Compound & Symmetry & Case & Method & Result & experiment \\
\hline
fcc Y & Fm$\bar{3}$m & treated as non-magnetic & DFT (r2SCAN) & D$_{calc}$ 4.45 g/cm^3; atomization energy per atom 4.03 eV atom⁻¹; density of states at the Fermi level 1.645 per eV per atom & Y (P63/mmc): cohesive energy = 4.47 eV per atom (heat of atomization); Y (hcp, P63/mmc): density = 4.469 g/cm³ (300 K) \\
GaSn6Te8 & R-3 & - & r²SCAN+rVV10 & D$_{calc}$ 6.04 g/cm^3; energy relative to competing phases 130 meV atom⁻¹; atomization energy per atom 3.09 eV atom⁻¹; density of states at the Fermi level 0.48 per eV per atom & - \\
M-LiTa$_3$O$_8$ & - & - & DFT (r2SCAN) & D$_{calc}$ 8.18 g/cm^3; energy relative to competing phases -10 meV atom⁻¹; atomization energy per atom 7.05 eV atom⁻¹ & - \\
YCu$_6$Ga$_6$ & Immm & - & DFT (r2SCAN) & D$_{calc}$ 7.94 g/cm^3; energy relative to competing phases -23 meV atom⁻¹; atomization energy per atom 3.73 eV atom⁻¹; density of states at the Fermi level 0.22 per eV per atom & - \\
inverse spinel MgGa$_2$O$_4$ & Imma & - & DFT (r2SCAN) & D$_{calc}$ 5.34 g/cm^3; energy relative to competing phases 5 meV atom⁻¹; atomization energy per atom 5.04 eV atom⁻¹ & MgGa2O4 (spinel, Fd-3m): density = 5.298 g/cm³ (X-ray density) \\
CsNdS$_2$ & P6$_3$/mmc & - & DFT (r2SCAN) & D$_{calc}$ 4.52 g/cm^3; energy relative to competing phases -158 meV atom⁻¹ & - \\
AuSi$_{15}$C$_{16}$ & I$\bar{4}$3m & - & DFT (r2SCAN) & D$_{calc}$ 3.96 g/cm^3; energy relative to competing phases 179 meV atom⁻¹; atomization energy per atom 6.20 eV atom⁻¹ & - \\
stannite CuZn$_2$GaSe$_4$ & I$\bar{4}$2m & - & r²SCAN+rVV10 & D$_{calc}$ 5.47 g/cm^3; energy relative to competing phases 4 meV atom⁻¹; atomization energy per atom 3.35 eV atom⁻¹ & - \\
Be$_{35}$Sn(CN$_2$)$_{36}$ & I$\bar{4}$2m & - & DFT (r2SCAN) & D$_{calc}$ 2.24 g/cm^3; energy relative to competing phases 70 meV atom⁻¹; atomization energy per atom 5.74 eV atom⁻¹ & - \\
Ni$_3$PdSi$_4$ & P2$_1$/m & - & DFT (r2SCAN) & D$_{calc}$ 6.48 g/cm^3; energy relative to competing phases 30 meV atom⁻¹; atomization energy per atom 5.04 eV atom⁻¹; density of states at the Fermi level 0.28 per eV per atom & - \\
Sr2GaSnN & P21/m & - & DFT (r2SCAN) & D$_{calc}$ 4.88 g/cm^3; energy relative to competing phases -20 meV atom⁻¹; atomization energy per atom 3.67 eV atom⁻¹ & - \\
Sr16MnCr7Sb8O48 & I4/m & - & hybrid DFT (HSE06) & D$_{calc}$ 6.07 g/cm^3; energy relative to competing phases 3 meV atom⁻¹ & - \\